DFT results

Ba$_{5}$MgS$_{6}$ in C2/m, #12
functional: DFT (r2SCAN)
Ba-site bond length averaged over the 6 nearest neighbours: 3.179 Å

Ba$_{6}$Te$_{2}$S$_{3}$Se in C2, #5
functional: DFT (r2SCAN)
Ba-site bond length averaged over the 6 nearest neighbours: 3.344 Å